Calculated properties

1. PtAgTlH<sub>6</sub> (P312, trigonal): DFT (r2SCAN) calculated minimum vertical band gap in the presence of SOC 2.21 eV
2. Be<sub>2</sub>Cm<sub>2</sub>GeO<sub>7</sub> (P-42<sub>1</sub>m, tetragonal): DFT (r2SCAN) average net Bader charge per Be atom 1.76 e, mean net Bader charge per curium atom 2.17 e, average net Bader charge per Ge atom 2.48 e, average net Bader charge per O atom -1.48 e
3. Ba(OCN)I (Pnma, orthorhombic): DFT (r2SCAN) m<sub>e</sub>* along b 0.48 m0, c-axis electron effective mass 1.3 m0, m<sub>e</sub>*[100] 1.3 m0
4. CaY (P-3m1, trigonal): DFT (r2SCAN) volume-normalized absorption cross section of a small nanosphere in water (400–700 nm) 28 μm²/μm³, volume-normalized absorption cross section of a small nanosphere in water (700–1350 nm) 5.8 μm²/μm³
5. Ca2RhSnO6 (P21/c, #14): DFT (r2SCAN) electron effective mass in a direction tilted 2 degrees from the c axis 4.7 m0, m<sub>e</sub>* along b 11 m0
6. SrTiSi<sub>3</sub>O<sub>9</sub> (P-6c2, hexagonal): DFT (r2SCAN) electron DOS effective mass 8.0 m0, effective density of states for electrons at T = 300 K 5.6e+20 cm⁻³, energy distance from the lowest conduction band to the next 0.02 eV, effective mass (holes) 2.8 m0, density-of-states mass m<sub>d</sub>* for holes 7.2 m0, N<sub>v</sub> at 300 K 4.8e+20 cm⁻³
7. Rb2PtCl4F2 (I4/mmm, #139): r2SCAN+rVV10 unsigned quadrupole coupling constant (QCC) of Cl 50.9 MHz, highest NQR transition frequency for Cl 25.5 MHz, F-site V<sub>zz</sub> 22.3 ×10²¹ V/m², EFG asymmetry (F) 0.00
8. RbHgPdF<sub>6</sub> (C2, monoclinic): DFT (r2SCAN) N<sub>v</sub> at 300 K 1.5e+21 cm⁻³, spacing between the uppermost valence band and the next one of like spin 1.04 eV, ΔE to VB top of opposite spin 0.90 eV